Simulation summary

| Compound | Symmetry | System | Theory | Remark | Result | expt. |
|---|---|---|---|---|---|---|
| PdNiGeSi | Pmn2₁, orthorhombic | +0.75% shear deformation between [100] and [010] | PET-MAD-S 1.6 (machine-learned potential) | - | E_strain 0.188 meV per atom; shear stress 0.595 GPa | - |
| cubic strontium titanium oxide | - | -2% strain applied along the [110] axis | hybrid DFT (HSE06) | - | calculated band gap 3.29 eV | unstrained SrTiO3 (Pm-3m): band gap 3.2 eV (bulk) |
| Au₄In₇Bi | Amm2, orthorhombic | - | optB88-vdW | doubtful: it includes the strain energy of another functional's geometry | ΔHf -0.19 eV per atom | - |
| Fe3Ni3AlSb | Amm2 | - | DFT (PBE) | - | net magnetization 0.80 μ_B/atom | - |
| MgO | Fm-3m | +1.6% biaxial strain in the (001) plane | DFT (LDA) | - | calculated min. direct gap 4.589 eV | unstrained MgO (Fm-3m): band gap 7.6 eV |
| CdZn3S3Se | Cm | +0.8% biaxial strain in the (001) plane | DFT (r2SCAN) | - | lowest Γ-point phonon frequency excluding acoustic modes (imaginary reported as negative) 52.91 cm⁻¹; average ε∞ 5.632; long-wavelength index of refraction (isotropic average) 2.373 | - |
| cubic SRO | - | - | DFT (PBEsol) | doubtful | net magnetization 0.31 μ_B/atom | SrRuO3 (perovskite): saturation moment per atom 0.32 μB (approximate, ground state) |
| TiTaMoSi₆ | P2, monoclinic | - | DFT (r2SCAN) | - | average DOS within approximately ±0.2 eV of the Fermi level 0.307 states/eV per atom | - |
| ordered InP₀.₂₅As₀.₇₅ | R3m, rhombohedral | at a pressure of 2 GPa | PBE+D3 | - | mean atomic volume 27.4 A^3/atom | - |
| Pt₃NiGe₂Si₂ | Pm, monoclinic | - | vdW-DF-cx | - | average DOS within approximately ±0.4 eV of the Fermi level 0.289 states/eV per atom | - |
| AlCu | P6̄m2, hexagonal | under uniaxial strain of +2% in the [11̄00] direction, other dimensions fixed | EAM (force field) | - | E_strain 3.413 meV per atom; uniaxial normal stress (compression negative) 4.027 GPa | - |
| Pt₃SSe₅ | P3m1, trigonal | +2% (0001) biaxial strain, out-of-plane dimension fixed | rVV10 | - | average DOS within approximately ±0.2 eV of the Fermi level 0.220 states/eV per atom | - |
| PbBrI | R3m, rhombohedral | +2.4% (0001) biaxial strain, out-of-plane dimension fixed | rev-vdW-DF2 | - | E_strain 4.716 meV per atom; half-trace of the in-plane stress tensor (compression negative) 0.807 GPa | - |
| zinc-blende tin carbide | - | - | DFT (r2SCAN) | - | harmonic average of the effective mass of holes over crystal directions 0.185 m_e; Voigt–Reuss–Hill shear modulus 92.58 GPa; Hill-averaged Young's modulus 226.5 GPa; elastic modulus C11 216.2 GPa; elastic modulus C12 96.62 GPa | - |
| EuPd₆Si₆ | Ibam, orthorhombic | - | PBE+U | - | mean atomic volume 16.0 A^3/atom | - |
| ordered Sc₀.₅In₀.₅N | R3̄m, rhombohedral | +1.6% strain applied along the [0001] axis | PET-MAD-S 1.6 (machine-learned potential) | - | mean atomic volume 12.0 A^3/atom | - |